{"compound": "2,2,6,6-tetramethyl-3,5-heptanedione (enol) adsorbed on amorphous SiO2 with 4.1 F per nm²", "system": "molecularly adsorbed at 0.69 per nm²", "method": "r2SCAN+rVV10", "remark": "one small patch, and a learned potential made the glass; the surface is metastable, as it has a lower form", "net Bader charge on the adsorbate [e]": 0.02, "vacuum level shift on adsorption [eV]": -0.62}
{"compound": "reaction MoCp(CO)2(NO)* → MoCp(CO)(NO)* + CO* on Mo(110) precovered with 11.4 H per nm²", "system": "supercell area of 1.75 nm²", "method": "harmonic transition-state theory on rev-vdW-DF2", "remark": "this method missed its lab check on clean surfaces' barriers; the barrier may be too high, as the path starts above the reactants' lowest state; may be too fast, as any rise to the separated fragments isn't counted", "log10 of the reaction probability per collision from the gas (300 °C, if the layer doesn't block it)": 0.0}
{"compound": "(110) face of silicon whose topmost atoms each carry a single hydrogen atom", "system": "O atom (in C5H9O2; bonded to C, and to Si of the surface; accepting an H bond from O) of reacted acetylacetone (enol) (turned into C5H9O2 (with H from the slab, on Si)), adsorption density 0.80 nm⁻²", "method": "r2SCAN on r2SCAN+rVV10 geometries", "remark": "other products may be lower", "Bader charge of O (ground state) [e]": -1.38, "Bader charge of O (with the core hole, counting its charge) [e]": -0.83, "adsorbate's gain of Bader electrons with the core hole (which overstates the charge transfer)": 0.20}
{"compound": "4H-SiC", "system": "vanadium-on-Si substitution, 4H structure, k site of the Si sublattice, defect charge -1, 2 unpaired spins, 1E20 defects/cm3, scattering by free electrons and holes omitted, mean over crystal directions", "method": "r2SCAN + T-matrix and Boltzmann transport", "remark": "this method missed its lab check on dopants that give free carriers; the defect's scattering is probably a little low; leaves out scattering by the defect's spin or reorientation", "lattice thermal conductivity at 300 K (free paths limited by boundaries to 20 nm) [W/(m K)]": 25.9, "lattice thermal conductivity at 300 K (free paths limited by boundaries to 100 nm) [W/(m K)]": 56.5, "lattice thermal conductivity at 300 K (free paths limited by boundaries to 1000 nm) [W/(m K)]": 105}